Q: What does AM05 give for As incorporated on the Se sublattice (3-fold site) in Bi₂Se₃O₁₀ (C2/c) (1-in-6 replacement) (remark: doubtful: it includes the strain energy of another functional's geometry)?
A: The substitution energy is 0.02 eV.

Task: estimate the PBEsol result for Ir substituting for Pt in fluorite-type PtAl2 (Fm-3m) (1 in 8).
Answer: substitution energy 0.65 eV